r²SCAN predicts that an O atom (bonded to 1 In, 1 Ga and 1 Zn at 1.81 to 2.09 Å) in amorphous InGaZnO$_{4}$ quenched at 3 K/ps (quenched sample no. 1, free of defects) (remark: such values missed their lab check; a learned potential made the glass) has a ¹⁷O C_Q of 5.02 MHz and an electric field gradient asymmetry parameter of 0.57.